{"compound": "MgGa2S4", "space_group": "R3m, No. 160", "method": "SevenNet-0 (machine-learned potential)", "ΔEf [eV atom⁻¹]": -0.8}
{"compound": "Ir4CuAuZn6", "space_group": "C2/m, No. 12", "system": "C2/m order", "method": "PET-MAD-S 1.6 (machine-learned potential)", "atomic volume [A^3/atom]": 14}
{"compound": "C31H19N3", "space_group": "Cc, No. 9", "method": "RS-DDH", "calculated lowest direct bandgap [eV]": 4.180}
{"compound": "Ga4AlB3As8", "space_group": "Pmm2", "method": "TASK", "calculated lowest direct bandgap [eV]": 0.898}
{"compound": "Hg2Be3Se3Te2", "space_group": "Cm, No. 8", "system": "-1% uniaxial strain along [010]", "method": "SevenNet-0 (machine-learned potential)", "energy relative to the unstrained structure [meV atom⁻¹]": 0.382, "σ_uniaxial (tensile > 0) [GPa]": -0.514}
{"compound": "Sn3Ge2Si7", "space_group": "Cm, No. 8", "method": "MS-B86bl", "remark": "doubtful: the gap is so narrow that the bands may be crossed or inverted", "calculated lowest direct bandgap [eV]": 0.123}
{"compound": "CsScTe2", "space_group": "P63/mmc, No. 194", "method": "SevenNet-0 (machine-learned potential)", "bulk modulus [GPa]": 22}
{"compound": "C2INO", "space_group": "P-1, No. 2", "method": "r²SCAN+D3(BJ)", "atomic volume [A^3/atom]": 21}